DFT results

## InBa2P2 in Cmc21, orthorhombic, +1.5% (001) biaxial strain
r²SCAN results
energy difference ΔE with respect to the unstrained lattice: 2.484 meV atom⁻¹
mean biaxial stress (tension positive): 0.834 GPa

## BiAs7S12 in Pm, monoclinic, +0.8% (010) biaxial strain
rVV10 results
energy difference ΔE with respect to the unstrained lattice: 0.406 meV atom⁻¹
mean biaxial stress (tension positive): 0.341 GPa

## Ru2SrO6 in P-31m, trigonal, +0.75% (11-20) biaxial strain
GGA-PBEsol results
energy difference ΔE with respect to the unstrained lattice: 0.492 meV atom⁻¹
mean biaxial stress (tension positive): 0.901 GPa

## InAuS2 in P42/m, tetragonal, +1% (001) biaxial strain
CHGNet 0.3.0 (machine-learned potential) results
energy difference ΔE with respect to the unstrained lattice: 0.188 meV atom⁻¹
mean biaxial stress (tension positive): 0.097 GPa

## FeSi5 in I4/mcm, tetragonal, biaxially strained by -3% in the (001) plane, cell otherwise fixed
CHGNet 0.3.0 (machine-learned potential) results
energy difference ΔE with respect to the unstrained lattice: 19.38 meV atom⁻¹
mean biaxial stress (tension positive): -8.638 GPa

## TaV5Rh2 in P-4m2, -1% biaxial strain in the (001) plane
GGA-PBEsol results
energy difference ΔE with respect to the unstrained lattice: 4.431 meV atom⁻¹
mean biaxial stress (tension positive): -5.069 GPa

## Ti2P2O9 in P21/c, monoclinic, under uniaxial strain of +1.6% in the [010] direction
MACE-MPA-0 (machine-learned potential) results
energy difference ΔE with respect to the unstrained lattice: 0.869 meV atom⁻¹
σ (uniaxial, tension positive): 1.060 GPa

## M'-TaYO4 in P2/c, monoclinic, +3.6% shear, axes [100] and [010]
MACE-MPA-0+D3(BJ) (machine-learned potential) results
energy difference ΔE with respect to the unstrained lattice: 3.226 meV atom⁻¹
shear stress τ: 2.320 GPa

## VCo6Ge in P4/mmm, -0.5% biaxial strain in the (001) plane
PET-OMat-S (machine-learned potential) results
energy difference ΔE with respect to the unstrained lattice: 0.349 meV atom⁻¹
mean biaxial stress (tension positive): -0.997 GPa

## γ-Ti3O5, under uniaxial strain of -2.4% in the [100] direction
PET-MAD-S 1.6 (machine-learned potential) results
energy difference ΔE with respect to the unstrained lattice: 2.392 meV atom⁻¹
σ (uniaxial, tension positive): -2.962 GPa

## As4S3Te3, sheet, -3% biaxial strain in its plane
MACE-MPA-0 (machine-learned potential) results
energy difference ΔE with respect to the unstrained lattice: 8.623 meV atom⁻¹
average in-plane stress (tensile positive): -1.184 N/m

## Ti3ZnLi2O8 in P213, cubic, biaxially strained by +1.6% in the (001) plane, cell otherwise fixed
PET-MAD-S 1.6 (machine-learned potential) results
energy difference ΔE with respect to the unstrained lattice: 4.426 meV atom⁻¹
mean biaxial stress (tension positive): 4.128 GPa

## TiV4C5 in R-3m, rhombohedral, biaxially strained by +2% in the (0001) plane, cell otherwise fixed
PET-OMAD-S (machine-learned potential) results
energy difference ΔE with respect to the unstrained lattice: 13.76 meV atom⁻¹
mean biaxial stress (tension positive): 12.05 GPa

## Pt4Co in I4/mmm, tetragonal, -1.6% (001) biaxial strain
MACE-MPA-0 (machine-learned potential) results
energy difference ΔE with respect to the unstrained lattice: 7.457 meV atom⁻¹
mean biaxial stress (tension positive): -5.252 GPa

## ZnTe in P42/mnm, +3% shear strain between [110] and [001]
Stillinger-Weber (force field) results
energy difference ΔE with respect to the unstrained lattice: 1.787 meV atom⁻¹
shear stress τ: 0.607 GPa

## X2-Sc2SiO5 in C2/c, monoclinic, biaxially strained by +1.5% in the (001) plane, cell otherwise fixed
GGA-PBEsol results
energy difference ΔE with respect to the unstrained lattice: 5.486 meV atom⁻¹
mean biaxial stress (tension positive): 5.159 GPa

## CdMnSe2 in Cm, -1.6% biaxial strain in the (001) plane
PET-OMat-S (machine-learned potential) results
energy difference ΔE with respect to the unstrained lattice: 3.521 meV atom⁻¹
mean biaxial stress (tension positive): -1.297 GPa

## GaPd6Ba2As in R-3m, rhombohedral, under uniaxial strain of -1% in the [0001] direction
r²SCAN results
energy difference ΔE with respect to the unstrained lattice: 0.467 meV atom⁻¹
σ (uniaxial, tension positive): -0.641 GPa

## PdNi2Co in P4/mmm, tetragonal, -2% (001) biaxial strain
MACE-MPA-0 (machine-learned potential) results
energy difference ΔE with respect to the unstrained lattice: 8.650 meV atom⁻¹
mean biaxial stress (tension positive): -5.951 GPa

## InSH in Pm, monoclinic, under uniaxial strain of -2% in the [001] direction
PET-MAD-S 1.6+D3(BJ) (machine-learned potential) results
remark: doubtful
energy difference ΔE with respect to the unstrained lattice: 1.685 meV atom⁻¹
σ (uniaxial, tension positive): -1.210 GPa

## Sb2Se2Te in R3m, rhombohedral, +2.25% shear, axes [11-20] and [1-100]
PBEsol+D3(BJ) results
energy difference ΔE with respect to the unstrained lattice: 1.610 meV atom⁻¹
shear stress τ: 0.853 GPa

## D022 NbAl3 in I4/mmm, +2% biaxial strain in the (110) plane, other dimensions held
PET-OMAD-S (machine-learned potential) results
energy difference ΔE with respect to the unstrained lattice: 10.82 meV atom⁻¹
mean biaxial stress (tension positive): 5.400 GPa

## SnRaLiNaSe4 in I-4, tetragonal, -0.8% (001) biaxial strain
PET-MAD-S 1.6 (machine-learned potential) results
energy difference ΔE with respect to the unstrained lattice: 0.692 meV atom⁻¹
mean biaxial stress (tension positive): -0.462 GPa

## CuO in P42/mmc, +4.5% shear strain between [001] and [100]
PET-OMat-S (machine-learned potential) results
energy difference ΔE with respect to the unstrained lattice: 0.794 meV atom⁻¹
shear stress τ: 0.540 GPa